Simulation summary

laitakarite (Bi4Se3) (space group R-3m), Na substituting for Bi (6-fold site), 1 in 16; HSE06+D3(BJ) (remark: doubtful: it includes the strain energy of another functional's geometry); substitution energy: -1.40 eV
Zr8CO3 (space group C2/m), neutral O vacancy (site 1 of 2), 36-atom cell; DFT (r2SCAN); DOS within ~0.4 eV of E_F: 0.601 states/eV per atom
W2NaRb3O8 (space group #164), vanadium dopant on a W site, site fraction 1/6; DFT (PBEsol) (remark: doubtful: two programs disagree under PBEsol); substitution energy: 1.73 eV
PbCdO3 (space group #148), P dopant on an O site (P(O)), site fraction 1/18; DFT (PBEsol) (remark: doubtful: the moment doesn't fit the electron count, so bands are partly filled on this k-mesh); net spin magnetization integrated over the cell: 0.832 μB; maximum spin magnetic moment on a single atom: 0.367 μB